With DFT-LDA, we obtain for the (110) face of K2Se3 (dipotassium triselenide) (No. 36) (17.9 Å film) an electron affinity of 3.67 eV. Calculations on matlockite-type BaFI (No. 129) with HSE06@PBE yield a computed band gap of 5.00 eV.